According to HSE, N2Sc3Sn (P63/mmc, no. 194) (remark: without LO-TO splitting) has a highest zone-center phonon frequency of 548 cm⁻¹.

At the r²SCAN level, CaMgPd2Si2 (P-3m1, no. 164) (-0.5% uniaxial strain along [11-20]) shows a density of states within about 0.2 eV of the Fermi level of 0.389 states/eV per atom, an energy relative to the unstrained cell of 0.217 meV/atom and a uniaxial stress, positive in tension of -0.767 GPa.

At the RPA@r2SCAN level, Al2ZnSnN4 (Pm) (remark: doubtful: it includes the strain energy of another functional's geometry) shows a formation energy of -0.78 eV per atom.

According to GGA-PBEsol, FLaSe (P63/mmc, no. 194) (+2% biaxial strain in the (0001) plane) has an energy relative to the unstrained cell of 9.926 meV/atom and a mean in-plane stress, positive in tension of 3.889 GPa.

According to rVV10, CoHf6Se2 (P-62m, no. 189) (+0.8% uniaxial strain along [1-100]) has a theoretical band gap of 0.00 eV.

At the GGA-PBEsol level, F3V (Pm-3m, no. 221) shows a density of 3.174 g/cm³, a mean distance to the nearest neighbour of 1.918 Å, a lattice constant a of 3.837 Å and a mean distance from the V site to its 6 nearest neighbours of 1.918 Å. Experimentally, F3V (R-3c) has a density of 3.36 g/cm³ (293 K, pyknometry).

At the EV93 level, CaF4Sr (Cmcm, no. 63) shows a theoretical band gap of 5.74 eV.

According to HSE, BaFeO6ScSr (F-43m, no. 216) (on the lattice of BaSrLaFeO6) has a largest spin moment on one atom of 3.151 μB.